DFT results

SnGeSb2Te5 (Cm) was studied in DFT-r2SCAN, where its cell volume per atom equals 33.0 Å³/atom.

Within DFT-PBE, Al3In3PAs5 (Pmm2, #25) is found to have a lattice parameter a of 4.173 Å, a unit-cell edge length b of 4.183 Å and a c lattice constant of 17.78 Å.

Within DFT-PBEsol, α-tungsten disilicide (ε_biaxial = -1.2%, strain plane (001)) is found to have a lattice parameter a of 3.165 Å and a c lattice constant of 7.853 Å. As measured, unstrained WSi2 (C11, tetragonal, I4/mmm) has a = 3.211, c = 7.829 Å.

The (0001) surface of LiFe6Ge4 (R-3m) (12.7 Å film) was studied in SevenNet-l3i5 (machine-learned potential), where its surface formation energy equals 1.31 J/m².

Within DFT-PBEsol, the neutral nitrogen self-interstitial (N_i) in wurtzite aluminum nitride (P6_3mc, #186) ((0001)-oriented, in-plane biaxial strain of -0.5%, supercell size 36 atoms) is found to have a maximum change in position of a host atom of 0.657 Å.

BaSrTi2O6 (I4mm) was studied in SevenNet-0+D3(BJ) (machine-learned potential) (remark: doubtful: the cell and its end members may not have kept one structure), where its enthalpy of mixing ΔH_mix from the P4mm end members BaTiO3 and SrTiO3 equals 9.271 meV atom⁻¹.

Within DFT-PBEsol, a substitutional copper impurity at the cadmium site (Cu_Cd) in CdZnGeSiO6 (R3, #146) (1-in-4 replacement) is found to have a total spin moment ms of the cell of 0.998 μ_B and a max. atomic spin moment ms of 0.606 μ_B.

Within DFT-PBEsol, the neutral sulfur vacancy (V_S) (site 1 of 7) in ordered MgS0.875Se0.125 (P3m1, #156) (48-atom supercell, elemental reference states) is found to have an E_form of 4.18 eV.

A (0 0 1)-oriented surface of CrGeTe2 (Pnnm, #58) (8.1-Å-thick slab) was studied in DFT-PBE, where its work function Φ equals 4.28 eV.

Within DFT-PBE, W2MoS8O (Cmmm) is found to have a N(E) within ~0.4 eV of EF of 0.568 states/eV per atom.

An atomically thin sheet of TaSSe (P6_3mc, #186) (2 ML) was studied in DFT (LDA), where its N(E) within ~0.2 eV of EF equals 0.809 states/eV per atom.

The (10-10) surface of WTiN2 (P-3m1) (7.4 Å film) was studied in DFT-PBEsol, where its N(E) within ~0.2 eV of EF equals 0.534 states/eV per atom.